When NiGe on ZnS(110) is calculated with r²SCAN with HSE06 band edges (remark: this method failed a lab check: a barrier's change between two contacts on one III–V crystal; this method failed a lab check: a barrier's change between two nitrides or other such compounds on Si or Ge), the n-type Schottky barrier is 1.66 eV and the p-type Schottky barrier is 1.70 eV.